The (11-20) surface of wurtzite InP (P63mc) (6.3 Å film) was studied in HSE06@PBE, where its E_vac − E_CBM equals 3.98 eV. As measured, InP (zinc blende, F-43m) has an electron affinity of 4.38 eV (300 K).
A sheet of Ga2SeS was studied in GGA-PBEsol (remark: doubtful), where its E_vac − E_CBM equals 3.68 eV.
Within GGA-PBEsol, the (11-20) facet of In2AlP3 (P3m1) (film thickness 8.1 Å) is found to have an E_vac − E_CBM of 4.10 eV.
Within GGA-PBE, the (0 1 0) facet of Ga2AlN3 (Imm2) (film thickness 4.7 Å) is found to have an E_vac − E_CBM of 4.01 eV.
The (10-11) surface of corundum-type In2O3 (R-3c) (9.1 Å film) was studied in GGA-PBEsol, where its E_vac − E_CBM equals 5.59 eV. When In2O3 (Ia-3) is measured, the electron affinity is 4.3 eV.
Within optB88-vdW, the (0 1 0) facet of GeSi2N4 (P21/m) (film thickness 7.4 Å) is found to have an E_vac − E_CBM of 5.02 eV.
A (0001) film of Ga2O3 (about 9 Å thick, with Lu for the outermost Ga) was studied in HSE06@PBE, where its E_vac − E_CBM equals 1.17 eV.
Within GGA-PBEsol, the (0001) surface of hexagonal Gd2O3 (P-3m1) (17.5 Å film) is found to have an E_vac − E_CBM of 2.85 eV. As measured, Gd2O3 (Ia-3) has an electron affinity of 2.5 eV.
Within HSE06@PBE, the (001) surface of HfOS (P213) (5.6 Å film) is found to have an E_vac − E_CBM of 2.62 eV.
Within DFT-LDA, a sheet of Ge5SiAsP5 (Cm) (number of layers: 1) (remark: doubtful) is found to have an E_vac − E_CBM of 4.13 eV.
Within HSE06 hybrid DFT, a sheet of beta-gallium(II) sulfide (P63/mmc) (N = 4 layers) is found to have an E_vac − E_CBM of 3.75 eV.
The (11-20) surface of CdHgSe2 (P3m1) (6.6 Å film) was studied in HSE06 hybrid DFT, where its E_vac − E_CBM equals 4.14 eV.
Within DFT-LDA, a sheet of ordered Sb2Se1.5Te1.5 (Pm) (number of layers: 1) is found to have an E_vac − E_CBM of 4.42 eV.
A (001) film of TiO2 (about 9 Å thick, with S for the outermost O) was studied in GGA-PBEsol, where its E_vac − E_CBM equals 5.20 eV.
The (1 0 0) facet of stishovite (silica) (P42/mnm) (film thickness 12.6 Å) was studied in DFT-LDA, where its E_vac − E_CBM equals 4.10 eV. As measured, SiO2 (phase not stated) has an electron affinity of 0.9 eV.
The (0 0 1) facet of RuPdSi2 (P21) (film thickness 4.7 Å) was studied in optB86b-vdW, where its E_vac − E_CBM equals 4.85 eV.
Within HSE06@PBE, the (0 1 0) facet of ZnSiPAs (Cc) (film thickness 3.9 Å) is found to have an E_vac − E_CBM of 4.04 eV.
Within GGA-PBEsol, an arsenic atom occupying a selenium lattice site (As(Se)) (site 2 of 2) in a sheet of Al6Te2SSe3 (on 1 of 9 sublattice sites) (remark: doubtful) is found to have an E_vac − E_CBM of 5.08 eV.
A sheet of ordered W0.5Mo0.5SSe (Cm) (N = 2 layers) was studied in DFT-LDA (remark: doubtful), where its E_vac − E_CBM equals 4.33 eV.
Within GGA-PBEsol, the (10-10) facet of 2H-silicon carbide (P63mc) (d_slab = 13.3 Å, hydrogen termination) is found to have an E_vac − E_CBM of 2.48 eV.
A sheet of ZrSSe (P3m1) (number of layers: 1) was studied in rev-vdW-DF2 (remark: doubtful), where its E_vac − E_CBM equals 5.31 eV.
The (11-20) facet of ordered Ga0.75Al0.25P0.25As0.75 (R3m) (film thickness 9.9 Å) was studied in DFT-LDA, where its E_vac − E_CBM equals 4.44 eV.
Within GGA-PBEsol, the (0001) surface of ilmenite-type LiNbO3 (R-3) (9.4 Å film) is found to have an E_vac − E_CBM of 2.73 eV. Measurements on LiNbO3 (R3c) find an electron affinity of 1.5 eV.
Within GGA-PBE, the (1 0 0) facet of KH2N (P42/ncm) (film thickness 12.4 Å) is found to have an E_vac − E_CBM of 1.45 eV.